First-principles data

Q: What does r2SCAN+rVV10 give for the reaction Al-O + NH3 → Al-NH2 + H-O of one molecule with one Al-O bond in HfAl2O5 in the amorphous state (for one 1.82 Å Al–O linkage taken as typical, its attacked Al starting with 5 bonds to O and its outgoing O with 3 to Al at 98° and 132° to the linkage, once the molecule has reacted) (remark: a learned potential made the glass; other bonds change too; the attacked bond doesn't fully break)?
A: The distance from the attacked Al to the leaving O is 1.97 Å, the distance from the attacked Al to the molecule's N is 1.92 Å, the distance from the molecule's N to the transferred H is 2.36 Å and the distance from the leaving O to the transferred H is 0.98 Å.

Q: What does r2SCAN+rVV10 give for the reaction Al-O + CH3OH → Al-OCH3 + H-O of one molecule with one Al-O bond in Al2O3 in the amorphous state (reaction product for a single bond of length 1.73 Å selected for low TS energy, target Al bound to 4 O, departing O bound to 3 Al at 127° and 134° from the bond) (remark: a learned potential made the glass; other bonds change too; the attacked bond doesn't fully break)?
A: The distance from the attacked Al to the leaving O is 1.83 Å, the distance from the attacked Al to the molecule's O is 1.86 Å, the distance from the molecule's O to the transferred H is 2.33 Å and the distance from the leaving O to the transferred H is 0.97 Å.

Task: estimate the r2SCAN+rVV10 result for the reaction Al-O + NH3 → Al-NH2 + H-O of one molecule with one Al-O bond in Zr2Al2O7 in the amorphous state (at one 1.78 Å bond picked as typical, with the attacked Al bonded to 5 O, and the leaving O to 2 Al and 1 Zr at angles of 95° and 136° to the bond, in the product) (remark: a learned potential made the glass; other bonds change too; the attacked bond doesn't fully break).
Answer: distance from the attacked Al to the leaving O 1.80 Å, distance from the attacked Al to the molecule's N 1.81 Å, distance from the molecule's N to the transferred H 3.34 Å and distance from the leaving O to the transferred H 1.04 Å